BaS2 [C2/c], electrons / HSE06 with spin–orbit coupling / highest power factor over relaxation time (300 K): 71 ×10¹⁰ W/(m K² s) / highest power factor over relaxation time (600 K): 120 ×10¹⁰ W/(m K² s) / highest power factor over relaxation time (900 K): 150 ×10¹⁰ W/(m K² s)
TlC3H2Se [P-1], holes / r2SCAN with spin–orbit coupling / highest power factor over relaxation time (300 K): 13 ×10¹⁰ W/(m K² s) / highest power factor over relaxation time (600 K): 27 ×10¹⁰ W/(m K² s) / highest power factor over relaxation time (900 K): 36 ×10¹⁰ W/(m K² s)
Sb1 Se3 Y1 [P21/m], free holes / r2SCAN with spin–orbit coupling (remark: The undoped crystal's own electrons and holes change the coefficient by 10 μV/K or more up to 10¹⁸ per cm³ at 900 K, and the second set's often at heavier doping and lower temperature too. Those values hang on the gap, and on giving electrons and holes the same relaxation time. r2SCAN usually makes a gap too narrow. HSE06 gives these bands a gap of 1.27 eV) / highest power factor over relaxation time (300 K): 4.3 ×10¹⁰ W/(m K² s) / highest power factor over relaxation time (600 K): 11 ×10¹⁰ W/(m K² s) / highest power factor over relaxation time (900 K): 17 ×10¹⁰ W/(m K² s)
Ba2SrCaSb2O [Immm], electrons / r2SCAN with spin–orbit coupling (remark: The undoped crystal's own electrons and holes change the coefficient by 10 μV/K or more up to 10¹⁸ per cm³ at 900 K, and the second set's often at heavier doping and lower temperature too. Those values hang on the gap, and on giving electrons and holes the same relaxation time. r2SCAN usually makes a gap too narrow. HSE06 gives these bands a gap of 0.76 eV) / highest power factor over relaxation time (300 K): 2.6 ×10¹⁰ W/(m K² s) / highest power factor over relaxation time (600 K): 6.8 ×10¹⁰ W/(m K² s) / highest power factor over relaxation time (900 K): 12 ×10¹⁰ W/(m K² s)
Bi1 La1 O4 [C2/c], free carriers (electrons) / HSE06 with spin–orbit coupling / highest power factor over relaxation time (300 K): 2.7 ×10¹⁰ W/(m K² s) / highest power factor over relaxation time (600 K): 7.3 ×10¹⁰ W/(m K² s) / highest power factor over relaxation time (900 K): 13 ×10¹⁰ W/(m K² s)
Hg5 S1 Se4 [R3m], free holes / r2SCAN with spin–orbit coupling (remark: The undoped crystal's own electrons and holes change the coefficient by 10 μV/K or more up to 10¹⁹ per cm³ at 300 K, up to 10²⁰ at 600 K and up to 10²⁰ at 900 K, and the second set's often at heavier doping and lower temperature too. Those values, of which some even have their sign reversed, hang on the overlap, and on giving electrons and holes the same relaxation time. r2SCAN can close a real gap. HSE06 gives these bands no gap) / highest power factor over relaxation time (with a coefficient of at least 100 microvolt per K, 300 K): 3.2 ×10¹⁰ W/(m K² s) / highest power factor over relaxation time (with a coefficient of at least 100 microvolt per K, 600 K): 19 ×10¹⁰ W/(m K² s)
BaCu2S2 [Pnma], electrons / r2SCAN with spin–orbit coupling / highest power factor over relaxation time (300 K): 12 ×10¹⁰ W/(m K² s) / highest power factor over relaxation time (600 K): 26 ×10¹⁰ W/(m K² s) / highest power factor over relaxation time (900 K): 37 ×10¹⁰ W/(m K² s)
Li5 O5 Ta1 [C2/c], free carriers (electrons) / r2SCAN with spin–orbit coupling / highest power factor over relaxation time (300 K): 3.6 ×10¹⁰ W/(m K² s) / highest power factor over relaxation time (600 K): 9.7 ×10¹⁰ W/(m K² s) / highest power factor over relaxation time (900 K): 17 ×10¹⁰ W/(m K² s)